DFT results

Compound  Space group  Case  Method  Remark  Result
Y2SiTe  R-3m  -  Boltzmann equation in the hybrid HSE06  without scattering by electrons; metallic, and in good metals electrons carry most of the heat; the lattice part leaves out scattering by electrons, so may be too high  κ$_{L}$ anisotropy (max/min) at room temperature from the HSE06 phonon BTE 1.06; lowest directional lattice thermal conductivity at room temperature from the Boltzmann transport equation with HSE06 12.24 W/m·K; average lattice thermal conductivity at room temperature from the Boltzmann transport equation (HSE06) 12.49 W/m·K
VTiScO$_{4}$  P4$_{1}$  -  r2SCAN+U  -  theoretical energy band gap 1.46 eV
Sn$_{2}$Hg$_{2}$Ba  P4/nmm  spin-orbit: if heavy  Ziman's formula (on r2SCAN's electron-phonon coupling, with PBEsol's spin-orbit correction)  -  d ln ρ$_{e}$-ph/dT at room temperature (r2SCAN, SOC-corrected where applicable) 0.337 % per K
Rh$_{3}$Ti$_{2}$Ca  P4/mmm  -  r2SCAN  -  volume 16.6 Å^3/atom
SrZnCrP2O8  P-1  -  Boltzmann equation in r2SCAN+U  -  proportion of κ$_{lat}$ due to intermode phonon tunnelling at room temperature (Boltzmann transport, r²SCAN+U) 21.44 %; mean relative phonon linewidth at room temperature (BTE, r2SCAN+U) 3.09 %
monazite-type CrSrO$_{4}$  -  -  r2SCAN  -  net magnetic moment μ 0.00 Bohr magnetons per atom
antiperovskite AlSc$_{3}$N  -  -  r2SCAN, for the best-conducting or the mean polarisation  -  ħω at interband Im ε = 1 (best-conducting or mean polarization) 1.03 eV; lowest plasmon energy for the most conductive or the average polarisation 0.70 eV
Sn$_{3}$Sr$_{9}$N$_{2}$ (01$\bar{1}$2) surface  P$\bar{3}$m1  -  r2SCAN  -  surface formation energy 0.67 J m-2
Zn$_{2}$CaGe$_{2}$ (1 0 3) surface  I4/mmm  -  r2SCAN  -  surface formation energy 0.49 J m-2
ilmenite SnMgO$_{3}$  -  -  r2SCAN  -  optical permittivity ε$_{opt}$ 3.57; frequency of the lowest Γ-point optical mode 160 cm^-1; highest Γ-point phonon frequency including LO–TO splitting 693 cm^-1; frequency of the softest polar mode 297 cm^-1; static birefringence Δn(0) 0.11
Zr2NbGe2  P4/mbm  -  r2SCAN  -  shear elastic modulus 97 GPa; E 239 GPa
Ba$_{2}$CuP$_{2}$O$_{8}$  C2/m  -  r2SCAN+U  -  bulk elastic modulus 68 GPa